First-principles data

| crystal | symmetry | case | method | remark | result |
|---|---|---|---|---|---|
| monoclinic V6C5 | C2/m | - | r2SCAN | - | lattice constant a 5.090 Å; unit cell dimension b 8.781 Å; unit-cell edge length c 5.067 Å |
| La4SnSe3 | I4/mmm | Ti_{Sn}, 1/4 substitution | r2SCAN | doubtful: the run may have ended in a false, metastable or unconverged electronic or spin state | lattice constant a 6.214 Å; unit-cell edge length c 12.47 Å; doped-site bond distance d_avg, averaged over the 6 nearest neighbours 3.015 Å; relative change in mean atomic volume -1.222 % |
| MgGa2 | I4/mmm | In substituting for Mg, 1 in 9 | r2SCAN | - | lattice constant a 3.035 Å; unit-cell edge length c 12.09 Å; doped-site bond distance d_avg, averaged over the 12 nearest neighbours 3.023 Å; relative change in mean atomic volume 1.313 % |
| In2Al6As3Sb5 | R3m | - | PBEsol | - | lattice constant a 4.294 Å; unit-cell edge length c 84.27 Å |
| kawazulite (Bi2Te2Se) | - | Si_{Bi}, 1/14 substitution | r2SCAN+D3(BJ) | - | lattice constant a 4.276 Å; unit-cell edge length c 30.85 Å; doped-site bond distance d_avg, averaged over the 6 nearest neighbours 2.946 Å; relative change in mean atomic volume -1.694 % |
| SrLaAgSTe2 | Cmcm | - | r2SCAN | - | lattice constant a 4.469 Å; unit cell dimension b 14.65 Å; unit-cell edge length c 10.96 Å |
| L21 TaCo2Al | - | Nb_{Al}, 1/8 substitution | r2SCAN | - | lattice constant a 5.956 Å; doped-site bond distance d_avg, averaged over the 8 nearest neighbours 2.598 Å; relative change in mean atomic volume 1.785 % |
| MgLaPtGe2 | I-4m2 | Co_{Pt}, 1/5 substitution | r2SCAN | - | lattice constant a 4.242 Å; unit-cell edge length c 11.03 Å; doped-site bond distance d_avg, averaged over the 4 nearest neighbours 2.437 Å; relative change in mean atomic volume -1.007 % |
| HgZnC4N4Se4 | P1 | - | HSE06 | - | lattice constant a 11.35 Å; unit-cell edge length c 5.365 Å |
| MgZnGa | P-6m2 | Ag_{Zn}, 1/12 substitution | r2SCAN | - | lattice constant a 4.311 Å; unit-cell edge length c 3.261 Å; relative change in mean atomic volume 0.513 % |
| ZrS (zirconium monosulfide) | P4/nmm | P_{S}, 1/16 substitution | r2SCAN | - | lattice constant a 3.609 Å; unit-cell edge length c 5.544 Å; doped-site bond distance d_avg, averaged over the 6 nearest neighbours 2.628 Å; relative change in mean atomic volume 0.351 % |
| YTeBr | Pmmn | - | HSE06+D3 | - | lattice constant a 4.222 Å; unit cell dimension b 6.078 Å; unit-cell edge length c 8.271 Å; ρ_calc 4.638 g/cm³; avg. NN distance rNN 2.887 Å; average layer spacing d_avg 8.271 Å |
| KV3Sb5 | P6/mmm | Bi substituting for Sb (6-fold site), 1 in 15 | r2SCAN | - | lattice constant a 5.480 Å; unit-cell edge length c 9.197 Å; doped-site bond distance d_avg, averaged over the 6 nearest neighbours 2.771 Å; relative change in mean atomic volume 0.673 % |
| Li2RaGeSe4 | I-42m | - | HSE06 | - | lattice constant a 7.032 Å; unit-cell edge length c 8.655 Å; ρ_calc 4.877 g/cm³; avg. NN distance rNN 2.561 Å; average bond length from Se to its 3 closest atoms 2.565 Å |
| Ru3NiAl4 | I4/mmm | Mn substituting for Ni, 1 in 4 | PBEsol | - | lattice constant a 4.181 Å; unit-cell edge length c 11.82 Å; doped-site bond distance d_avg, averaged over the 8 nearest neighbours 2.606 Å; relative change in mean atomic volume 0.646 % |
| In3Se | R-3m | S_{Se}, 1/7 substitution | r2SCAN | - | lattice constant a 3.974 Å; unit-cell edge length c 23.31 Å; doped-site bond distance d_avg, averaged over the 6 nearest neighbours 2.830 Å; relative change in mean atomic volume -0.754 % |